r²SCAN gives monoclinic BrCl4InK4 (#8) (+2.4% biaxial strain in the (001) plane, other dimensions held) (remark: doubtful) a conduction-band effective mass of 0.70 m_0.

r2SCAN+D3(BJ)-ATM predicts that triclinic C14H12Br4 (#2) (at 0.5 GPa) has a conduction-band effective mass of 0.98 m_0.

vdW-DF-C09 gives monoclinic AsBiRh2S2 (#4) a conduction-band effective mass of 0.59 m_0.

HSE gives rhombohedral S2SeZn3 (#160) a conduction-band effective mass of 0.18 m_0.

BLYP gives rhombohedral Cd3PbSeTe3 (#160) a conduction-band effective mass of 0.14 m_0.

r2SCAN+D3(BJ) gives rhombohedral Sc6SnTe10 (#166) a conduction-band effective mass of 0.73 m_0.

In experiments on Nb2O5 (α), the electron mass is 4 m_e (oxygen-deficient, n-type, Seebeck effect). r2SCAN+SOC gives M-niobia (-2% uniaxial strain along [110]) a conduction-band effective mass of 0.54 m_0.

r2SCAN+D4 predicts that triclinic C10H6F6N2O2 (#2) (at 6 GPa) (remark: doubtful: the cell isn't fully relaxed) has a conduction-band effective mass of 1.66 m_0.

r²SCAN gives cubic Br6TlV (#216) a conduction-band effective mass of 1.29 m_0.

SCAN predicts that Sr2ScAuO6 (Fm-3m) (at 9 GPa) (remark: doubtful) has a conduction-band effective mass of 0.50 m_0.

GGA-PBEsol gives Ca3WO6 (Fm-3m) (at 3 GPa) (remark: doubtful) a conduction-band effective mass of 0.82 m_0.

rSCAN predicts that Ga2BPAs2 (Imm2) has a conduction-band effective mass of 0.30 m_0.

HISS gives tetragonal AlInPd2Ta2 (#115) (remark: doubtful) a conduction-band effective mass of 0.32 m_0.

GGA-PBEsol predicts that rhombohedral Cl6KNaSr2 (#146) (-2.4% biaxial strain in the (10-10) plane, other dimensions held) has a conduction-band effective mass of 0.43 m_0.

BEEF-vdW gives CaCd2SSe2 (Imm2) a conduction-band effective mass of 0.18 m_0.

GGA-PBEsol gives monoclinic HgMgSe3TeZn2 (#8) (+3% biaxial strain in the (001) plane, other dimensions held) a conduction-band effective mass of 0.07 m_0.

rev-vdW-DF2 predicts that monoclinic NSbSe (#14) (+2% biaxial strain in the (001) plane, other dimensions held) (remark: doubtful) has a conduction-band effective mass of 0.73 m_0.

r²SCAN predicts that triclinic Cl2GaI2Y (#2) (remark: doubtful) has a conduction-band effective mass of 1.37 m_0.

HSE predicts that orthorhombic Al2STe2 (#44) has a conduction-band effective mass of 0.35 m_0.

r²SCAN gives ScGa3C3 (P63/mmc) a conduction-band effective mass of 0.49 m_0.

r2SCAN-L predicts that trigonal strontium nickel niobate (#164) has a conduction-band effective mass of 1.07 m_0.

r2SCAN+rVV10 gives trigonal Ag2BaC2O6 (#147) a conduction-band effective mass of 0.65 m_0.

r2SCAN+D3(BJ) predicts that C4H6N2S4 (P-1) (at 1 GPa) (remark: doubtful) has a conduction-band effective mass of 3.02 m_0.

r2SCAN+D3(BJ) gives monoclinic zirconium trisulfide (#11) (-2.25% uniaxial strain along [001], other dimensions held) (remark: doubtful: the result may have an error that comes from the set-up or the analysis) a conduction-band effective mass of 0.82 m_0.